Computed values

r²SCAN gives the (100) surface of MoSi2-type Hf2Cu (space group I4/mmm) (7.8 Å film) (remark: doubtful: it includes the strain energy of another functional's geometry) a surface energy of 2.26 J m-2.

MACE-MPA-0 (machine-learned potential) predicts that ordered CdIn1.5Al0.5O4 (space group R-3m) has a ΔHf of -1.82 eV atom⁻¹.

PET-OMAD-S (machine-learned potential) predicts that the (110) surface of CsCl-type CsI (space group Pm-3m) (19.1 Å film) has a surface energy of 0.11 J m-2.

r²SCAN predicts that a sheet of Sn2Ge2Se5O3 has a vacuum work function of 5.44 eV.

GGA-PBE gives a neutral O vacancy in GaSc3O6 (space group R-3) (40-atom cell, from the pure elements) a formation energy of 5.32 eV.

GGA-PBEsol predicts that InScZnO4 (indium scandium zinc oxide) (space group R3m) has a V/N of 12.5 Å³/atom.

vdW-DF-C09 predicts that LaCuOSe (space group P4/nmm) has a ΔHf of -2.12 eV atom⁻¹.

GGA-PBE predicts that the (110) surface of K (space group Im-3m) (14.8 Å film) (remark: doubtful: the k-mesh, or the interpolation on it, may be too coarse) has a vacuum work function of 2.40 eV. As measured, it has a work function of 2.39 eV (single crystal, (110) face).

LAK gives the (11-20) surface of NaBiSSe (space group R3m) (8.3 Å film) an IP of 5.10 eV.

PET-OMat-S (machine-learned potential) gives a Bi-for-Se substitution (Bi_Se) (next to 3 Ge) in GeSb2Se4 (space group R3m) (sublattice concentration 1/16) (remark: doubtful: it includes the strain energy of another functional's geometry) an energy of substitution of 1.12 eV.

LDA gives an O-for-N substitution (O_N) (site 1 of 5) in YSc3AlN5 (yttrium scandium aluminum nitride) (space group R3m) (sublattice concentration 1/15) (remark: doubtful: it includes the strain energy of another functional's geometry) an energy of substitution of -3.11 eV.

SevenNet-0 (machine-learned potential) predicts that Ba2HfSi2O8 (space group P4bm) has a ΔHf of -3.14 eV atom⁻¹.